Simulation summary

At the r²SCAN+rVV10 level, amorphous In2O3-ZnO (29 mol% ZnO, balance In2O3) (remark: a learned potential made the glass) shows a Cahill-Pohl minimum thermal conductivity at 300 K of 0.88 W/m·K, a Cahill–Pohl κ_min(T → ∞) of 0.98 W/m·K, a speed of sound (longitudinal) of 4.96 km/s and a transverse speed of sound of 2.42 km/s.